Q: What does DFT-PBE give for Ge₃Si (space group P3m1) (uniaxially strained by +2.4% along [11̄00])?
A: The strain energy is 4.943 meV per atom and the uniaxial stress (+ tensile, − compressive) is 2.939 GPa.